Simulation summary

[DFT-LDA] ZB AlN containing 8.33% gallium and 8.33% lutetium (cation basis), stress-free, one quasi-random Al40Ga4Lu4N48 cell (remark: not checked against measurements): ΔE vs. wurtzite (B4) = 48.4 meV per formula unit